Computed values

crystal & symmetry & case & lab value & functional & remark & result \\
\hline
Pd₃Pt₃GeSi₂ & P6̄ & - & - & HSE06 hybrid DFT & - & calculated bandgap energy 0.00 eV \\
ZrFeRhGa & F4̄3m & 3 GPa & - & HSE06 hybrid DFT & - & cell volume per atom 14.3 Å3/atom \\
TaNbCu₃Ti₃ & P4mm & - & - & HSE06 hybrid DFT & - & near-Fermi-level density of states (DOS, window half-width ≈ 0.2 eV) 0.733 states/eV per atom \\
Co₂Ni₃Ag & P4/mmm & under biaxial strain of +1.5% in the (001) plane, other dimensions fixed & - & rVV10 & - & near-Fermi-level density of states (DOS, window half-width ≈ 0.2 eV) 1.145 states/eV per atom; spin polarisation of the electronic states near the Fermi level -73.36 %; largest on-site spin moment 1.739 Bohr magnetons \\
ordered In₀.₆Al₀.₄P & Imm2 & - & - & DFT (PBEsol) & - & εs 12.4 \\
InGa4N3As2 & R3m & - & - & r2SCAN meta-GGA & - & calculated bandgap energy 0.00 eV \\
Mg₂Si₂PSbAs₂ & C2 & under biaxial strain of +3% in the (001) plane, other dimensions fixed & - & r2SCAN meta-GGA & - & average nearest-neighbor distance 2.440 Å; min. P–1NN distance 2.309 Å; distance from P to its farthest first-shell neighbor 2.591 Å \\
RbLi₂InBr₆ & R3̄ & - & - & PET-MAD-S 1.6 (machine-learned potential) & - & single-crystal elastic constant C44 4.93 GPa; highest Γ-point phonon frequency of the simulation cell 273.8 cm^-1; Voigt-Reuss-Hill Poisson ratio ν_VRH 0.279; longitudinal wave velocity of the polycrystalline aggregate 2.628 km/s; isotropic aggregate VS 1.455 km/s; θD^el 150.7 K \\
Cu₃AlNi₂ & P3m1 & - & - & HISS & - & near-Fermi-level density of states (DOS, window half-width ≈ 0.2 eV) 0.266 states/eV per atom; spin polarisation of the electronic states near the Fermi level -6.08 %; largest on-site spin moment 1.273 Bohr magnetons \\
TiMoGe₄ & C2/m & constrained to the VMoGe₄ lattice & - & r2SCAN meta-GGA & - & average nearest-neighbor distance 2.673 Å; average of the 10 shortest interatomic distances from the Ti site 2.706 Å \\
Cu₂CdSnSSe₃ & Cm & uniaxial strain ε = +3% along [010] & - & MACE-MPA-0 (machine-learned potential) & without LO-TO splitting & highest optical phonon frequency at Γ 283 cm^-1 \\
ordered Rb₀.₅Li₀.₅Br & R3̄m & - & - & DFT-LDA & without LO-TO splitting & highest optical phonon frequency at Γ 262 cm^-1 \\
V₄CrFe₃ & C2 & - & - & MACE-MPA-0 (machine-learned potential) & - & polycrystalline shear modulus in the Voigt-Reuss-Hill approximation 73.98 GPa; polycrystalline Young's modulus (Hill) 195.8 GPa; highest Γ-point phonon frequency of the simulation cell 255.2 cm^-1; Voigt-Reuss-Hill Poisson ratio ν_VRH 0.324; longitudinal wave velocity of the polycrystalline aggregate 6.269 km/s; isotropic aggregate VS 3.201 km/s \\
V₄PdZn & P4/mmm & - & - & DFT-LDA & doubtful: it includes the strain energy of another functional's geometry & E_form -0.04 eV/atom \\
HfTiGe₂O₈ & Cmm2 & - & - & r2SCAN+rVV10 & doubtful: it includes the strain energy of another functional's geometry & E_form -2.68 eV/atom \\
Zr₅VAu₂ & P4̄m2 & - & - & SCAN+rVV10 & not the ground state; doubtful: it includes the strain energy of another functional's geometry & E_form -0.47 eV/atom \\
CsCl-type FeV & - & -1% isotropic strain within the (001) plane & - & r2SCAN meta-GGA & doubtful & ρ_calc 7.090 g/cc; average nearest-neighbor distance 2.533 Å; min. V–1NN distance 2.533 Å; distance from V to its farthest first-shell neighbor 2.533 Å; strain component in the direction normal to (001) 0.498 % \\
BaCaPd & P2₁/m & - & - & HSE06 hybrid DFT & - & θD^el 149.5 K \\
SrLiCu₂ & R3̄m & - & - & r2SCAN meta-GGA & doubtful & near-Fermi-level density of states (DOS, window half-width ≈ 0.2 eV) 0.339 states/eV per atom \\
Zn₂SiO₄-III & - & -0.5% isotropic strain within the (010) plane & unstrained Zn2SiO4 (willemite): refractive index 1.691 (natural mineral) & r2SCAN+D3(BJ)-ATM & - & average electronic part of the relative permittivity 3.004; isotropically averaged refractive index n(λ → ∞) 1.733 \\
L12 TaRh₃ & - & - & - & HISS+SOC & without LO-TO splitting & highest optical phonon frequency at Γ 256 cm^-1 \\
K₂NaAs & F4̄3m & - & - & DFT (PBEsol) & - & conduction-band effective mass 0.09 m_0 \\
L21 Fe₂MnGa & - & - & - & r2SCAN+rVV10 & not the ground state & net magnetization 1.96 Bohr magnetons per atom \\
Pt₇Ag & Fm3̄m & constrained to the Pt₇Ni lattice & - & PBEsol+SOC & doubtful & near-Fermi-level density of states (DOS, window half-width ≈ 0.2 eV) 1.189 states/eV per atom \\
SnSiO4 & P63 & - & - & DFT (PBEsol) & - & cell volume per atom 19.2 Å3/atom \\
Sr2CN2BrI & Cm & - & - & DFT (PBEsol) & - & εs 7.9 \\
CaFeS2O8 & C2/m & - & - & AM05 & doubtful: it includes the strain energy of another functional's geometry & E_form -1.68 eV/atom \\
Ra₃SrS₄ & Cmmm & - & - & mBJ & - & calculated Eg (direct) 3.474 eV \\
BeZnGe₂As₄ & I4̄2m & - & - & DFT-LDA & doubtful: it includes the strain energy of another functional's geometry & E_form -0.13 eV/atom \\
Pb2AlNbO6 & Fm-3m & - & - & r2SCAN meta-GGA & - & average electronic part of the relative permittivity 6.122; isotropically averaged refractive index n(λ → ∞) 2.474; birefringence Δn (ne − no) 0.000 \\
Cd₂Fe₃Si & R3̄m & - & - & vdW-DF-cx & - & near-Fermi-level density of states (DOS, window half-width ≈ 0.2 eV) 0.736 states/eV per atom; spin polarisation of the electronic states near the Fermi level -51.93 %; largest on-site spin moment 2.022 Bohr magnetons \\
KY2NbO6 & R3 & - & - & OFR2 & - & conduction-band effective mass 3.78 m_0 \\